{"formula": "Mo solute at the Σ9 (221)[1-10] STGB in fcc Cu", "case": "substituting for Cu, 1.3 solute atoms per nm²", "xc": "LDA", "remark": "the functionals differ on the solute's moment", "magnetic moment of the Mo solute [μB]": 0.00}